Computed values

Cr3S4 (I41/amd), element: Cr / r²SCAN+U+V / mean U by linear response in r2SCAN: 6.05 eV / mean V to the ligands by linear response in r2SCAN: 0.49 eV